Simulation summary

1. monoclinic As2Se3 (P2_1/c): r2SCAN+rVV10 mean Bader charge on arsenic atoms 0.54 e, mean Bader charge on selenium atoms -0.36 e
2. Rb6InP3 (P1): r2SCAN+rVV10 mean Bader charge on rubidium atoms 0.72 e, mean Bader charge on indium atoms 0.53 e, mean Bader charge on phosphorus atoms -1.61 e
3. C4H4N8 (P2_1/c): r2SCAN+rVV10 mean Bader charge on carbon atoms 1.06 e, mean Bader charge on hydrogen atoms 0.19 e, mean Bader charge on nitrogen atoms -0.63 e
4. TaFe4Sn (F-43m): DFT-r2SCAN mean Bader charge on tantalum atoms 0.89 e, mean Bader charge on iron atoms -0.20 e, mean Bader charge on tin atoms -0.08 e
5. RaSnS2 (P2_1/c): r2SCAN+rVV10 mean Bader charge on radium atoms 1.52 e, mean Bader charge on tin atoms 0.89 e, mean Bader charge on sulfur atoms -1.21 e
6. YRh7 (Fm-3m): DFT-r2SCAN mean Bader charge on yttrium atoms 1.62 e, mean Bader charge on rhodium atoms -0.23 e
7. C26H28N4O10 (P-1): r2SCAN+rVV10 mean Bader charge on carbon atoms 0.55 e, mean Bader charge on hydrogen atoms 0.12 e, mean Bader charge on oxygen atoms -1.23 e, mean Bader charge on nitrogen atoms -1.29 e
8. Ta5Co (Cmmm): DFT-r2SCAN mean Bader charge on tantalum atoms 0.17 e, mean Bader charge on cobalt atoms -0.84 e
9. CaNi2(PO4)2 (R-3): r2SCAN+U mean Bader charge on calcium atoms 1.71 e, mean Bader charge on nickel atoms 1.39 e, mean Bader charge on phosphorus atoms 3.85 e, mean Bader charge on oxygen atoms -1.53 e
10. Ca3Au2Sn2 (C2/m): DFT-r2SCAN mean Bader charge on calcium atoms 1.41 e, mean Bader charge on gold atoms -1.01 e, mean Bader charge on tin atoms -1.10 e
11. HfZr3Rh2 (P4mm): DFT-r2SCAN mean Bader charge on hafnium atoms 0.84 e, mean Bader charge on rhodium atoms -1.66 e
12. LaRhBr (R-3m): r2SCAN+rVV10 mean Bader charge on lanthanum atoms 1.70 e, mean Bader charge on rhodium atoms -0.97 e, mean Bader charge on bromine atoms -0.73 e
13. Zr2FeCo (P4/mmm): DFT-r2SCAN mean Bader charge on zirconium atoms 1.30 e, mean Bader charge on iron atoms -1.27 e, mean Bader charge on cobalt atoms -1.34 e
14. ReGe2 (C2/m): DFT-r2SCAN mean Bader charge on rhenium atoms -0.18 e, mean Bader charge on germanium atoms 0.09 e
15. NiSnSe4 (Imma): DFT-r2SCAN mean Bader charge on nickel atoms 0.56 e, mean Bader charge on tin atoms 1.35 e, mean Bader charge on selenium atoms -0.48 e
16. Sc3MnB7 (Cmcm): DFT-r2SCAN mean Bader charge on scandium atoms 1.59 e, mean Bader charge on manganese atoms 0.62 e, mean Bader charge on boron atoms -0.77 e
17. LiInTeS (Cc): r2SCAN+rVV10 mean Bader charge on lithium atoms 0.88 e, mean Bader charge on indium atoms 1.09 e, mean Bader charge on tellurium atoms -0.83 e, mean Bader charge on sulfur atoms -1.15 e
18. Rb2PuO3 (C2/m): r2SCAN+U mean Bader charge on rubidium atoms 0.81 e, mean Bader charge on plutonium atoms 2.37 e, mean Bader charge on oxygen atoms -1.33 e
19. Ir4PtAl5 (P4/mmm): DFT-r2SCAN mean Bader charge on iridium atoms -2.34 e, mean Bader charge on platinum atoms -1.92 e, mean Bader charge on aluminum atoms 2.26 e
20. Y4ZnBi (F-43m): DFT-r2SCAN mean Bader charge on yttrium atoms 1.14 e, mean Bader charge on zinc atoms -2.31 e, mean Bader charge on bismuth atoms -1.97 e
21. LaOI (P4/nmm): r2SCAN+rVV10 mean Bader charge on lanthanum atoms 2.06 e, mean Bader charge on oxygen atoms -1.35 e, mean Bader charge on iodine atoms -0.71 e
22. Ti4Co7Ge6 (Im-3m): DFT-r2SCAN mean Bader charge on titanium atoms 1.46 e, mean Bader charge on cobalt atoms -0.43 e, mean Bader charge on germanium atoms -0.47 e
23. SrLa3Ga2 (Pmc2_1): DFT-r2SCAN mean Bader charge on strontium atoms 1.20 e, mean Bader charge on lanthanum atoms 0.96 e, mean Bader charge on gallium atoms -2.04 e
24. La3Si2 (P4/mbm): DFT-r2SCAN mean Bader charge on lanthanum atoms 1.03 e, mean Bader charge on silicon atoms -1.54 e
25. TiCu6Zn (C2/m): DFT-r2SCAN mean Bader charge on titanium atoms 1.40 e, mean Bader charge on copper atoms -0.27 e, mean Bader charge on zinc atoms 0.23 e
26. RaCd2Sb2 (P-3m1): r2SCAN+rVV10 mean Bader charge on radium atoms 1.34 e, mean Bader charge on cadmium atoms 0.34 e, mean Bader charge on antimony atoms -1.01 e
27. SrMgCu2H6 (C2/c): DFT-r2SCAN mean Bader charge on strontium atoms 1.50 e, mean Bader charge on magnesium atoms 1.68 e, mean Bader charge on copper atoms 0.21 e, mean Bader charge on hydrogen atoms -0.60 e
28. HfNb4Mo5 (P4/mmm): DFT-r2SCAN mean Bader charge on hafnium atoms 1.06 e, mean Bader charge on niobium atoms 0.56 e, mean Bader charge on molybdenum atoms -0.66 e
29. In8SnBi6 (R-3): r2SCAN+rVV10 mean Bader charge on indium atoms 0.21 e, mean Bader charge on tin atoms 0.16 e, mean Bader charge on bismuth atoms -0.31 e
30. Y6CTe5 (C2/m): r2SCAN+rVV10 mean Bader charge on yttrium atoms 1.65 e, mean Bader charge on carbon atoms -2.57 e, mean Bader charge on tellurium atoms -1.47 e
31. Ta2Fe5SiB2 (P4/mbm): DFT-r2SCAN mean Bader charge on tantalum atoms 1.36 e, mean Bader charge on iron atoms -0.28 e, mean Bader charge on silicon atoms 0.13 e, mean Bader charge on boron atoms -0.74 e
32. SrRh5Sb3 (Cmcm): DFT-r2SCAN mean Bader charge on strontium atoms 1.46 e, mean Bader charge on rhodium atoms -0.47 e, mean Bader charge on antimony atoms 0.29 e